{"formula": "BaEuInNbO6", "sg": "F-43m", "xc": "DFT-r2SCAN", "calculated least direct gap [eV]": 0.92}
{"formula": "Ce2Cl5F2", "sg": "Cmmm", "xc": "DFT-HSE06", "calculated least direct gap [eV]": 0.26}
{"formula": "BiTlBa", "sg": "P3m1", "xc": "DFT-HSE06", "calculated least direct gap [eV]": 1.04, "calculated band gap with spin-orbit coupling [eV]": 0.19, "calculated least direct gap with spin-orbit coupling [eV]": 0.28}
{"formula": "RbMgPO4·6H2O", "sg": "Pmn21", "xc": "DFT-HSE06", "calculated least direct gap [eV]": 6.72, "calculated band gap with spin-orbit coupling [eV]": 6.68}
{"formula": "PtScLiGe", "sg": "F-43m", "xc": "DFT-HSE06", "calculated least direct gap [eV]": 1.63, "calculated band gap with spin-orbit coupling [eV]": 1.33, "calculated least direct gap with spin-orbit coupling [eV]": 1.57}
{"formula": "VTl2RbF6", "sg": "P21/c", "xc": "r2SCAN+U", "calculated least direct gap [eV]": 1.83, "calculated band gap with spin-orbit coupling [eV]": 1.79}
{"formula": "NpAgSbS4", "sg": "Imma", "xc": "DFT-HSE06", "calculated least direct gap [eV]": 1.26}
{"formula": "SrTlI3", "sg": "Cmcm", "xc": "DFT-HSE06", "calculated least direct gap [eV]": 4.29, "calculated band gap with spin-orbit coupling [eV]": 3.69, "calculated least direct gap with spin-orbit coupling [eV]": 3.83}
{"formula": "CuLiK2Cl6", "sg": "P21/c", "xc": "DFT-HSE06", "calculated least direct gap [eV]": 1.50, "calculated band gap with spin-orbit coupling [eV]": 1.48}
{"formula": "ThCaK2S4", "sg": "P2/m", "xc": "DFT-HSE06", "calculated least direct gap [eV]": 3.29, "calculated band gap with spin-orbit coupling [eV]": 3.24, "calculated least direct gap with spin-orbit coupling [eV]": 3.27}
{"formula": "CdK3Br5", "sg": "I4/mcm", "xc": "DFT-HSE06", "calculated least direct gap [eV]": 4.06, "calculated band gap with spin-orbit coupling [eV]": 3.92}
{"formula": "cadmium sulfite-II", "xc": "DFT-HSE06", "calculated least direct gap [eV]": 4.96, "calculated band gap with spin-orbit coupling [eV]": 4.96}